DFT results

crystal	space group	theory	density of states within about 0.2 eV of the Fermi level [states/eV per atom]
Mo4HfSc	F-43m	SOGGA	0.706